Ag2Cu7 (Immm) by r2SCAN+D4 → electronic density of states near the Fermi level (within about 0.2 eV) 0.270 states/eV per atom
NiAu₂Sb₆ (No. 162), neutral Sbᵢ center, 27-atom cell by r2SCAN+SOC → electronic density of states near the Fermi level (within about 0.4 eV) 0.480 states/eV per atom